| crystal | symmetry | case | method | remark | result |
|---|---|---|---|---|---|
| ZrSn2 | Fddd, no. 70 | r2SCAN structure, axes a < b < c | r2SCAN + SOC | - | ballistic conductance per area (across the (001) plane) 0.367 ×10¹⁵ S/m²; ballistic conductance per area (across the (100) plane) 0.450 ×10¹⁵ S/m²; ballistic conductance per area (across the (010) plane) 0.387 ×10¹⁵ S/m²; ballistic conductance per area (across the (110) plane) 0.433 ×10¹⁵ S/m²; ballistic conductance per area (across the (101) plane) 0.426 ×10¹⁵ S/m²; ballistic conductance per area (across the (011) plane) 0.409 ×10¹⁵ S/m² |
| amorphous 2:1:1 indium-gallium-zinc oxide | - | Zn atom (neighbours O at 1.92, 1.99, 2.02 and 2.19 Å; nearest metal Zn at 2.88 Å; 1.98 Å from the defect) at an O vacancy (charge +1; the missing O was bonded to 2 In and 2 Zn; nearest metals Zn at 1.9 Å, Zn at 2.0 Å, In at 2.4 Å, In at 2.5 Å and Ga at 3.3 Å) | LAK on r2SCAN geometries | not checked against measurements; a learned potential made the glass; it may ionize in a larger cell; the isotropic part lacks core polarization; this form is never the stable one in HSE06 | isotropic ⁶⁷Zn hyperfine coupling 62.4 MHz; principal ⁶⁷Zn hyperfine value (smallest in size) 58.3 MHz; principal ⁶⁷Zn hyperfine value (middle in size) 60.3 MHz; principal ⁶⁷Zn hyperfine value (largest in size) 68.6 MHz |
| calcium–rhodium neutral-atom pair in isolation | - | lowest electronic state found, head-on collision, by centre-of-mass energy | scalar-relativistic LDA | not checked against measurements | distance of closest approach (at 1000 eV) 0.580 Å; distance of closest approach (at 3000 eV) 0.3972 Å |
| NiSi | Pnma, no. 62 | MnP-type structure, axes b < a < c, in tension along [110], other stresses relaxed | r2SCAN | the structure may change to another form before the highest stress; not well converged with the k-mesh, so an early peak may not be real | true tensile stress (at 12.8% tensile strain) 19.7 GPa; true tensile stress (at 13.1% tensile strain) 19.8 GPa; true tensile stress (at 13.8% tensile strain) 20.0 GPa; true tensile stress (at 15% tensile strain) 20.2 GPa; true tensile stress (at 17.5% tensile strain) 19.5 GPa |